First-principles data

| compound | system | theory | partial charge of the reacting Ti atom at the transition state from Bader analysis [e] | partial charge of the reacting Ru atom at the transition state from Bader analysis [e] | partial charge of the reacting C atom at the transition state from Bader analysis [e] |
|---|---|---|---|---|---|
| pristine TiN(100) | reaction RuCpEt(CO)2 → Ru(C5H5)Et(CO)* + CO* (RuCpEt(CO)2 = dicarbonyl(cyclopentadienyl)(ethyl)ruthenium), 1.16 nm² cell | r²SCAN+rVV10 | 1.86 | 0.50 | 0.75 |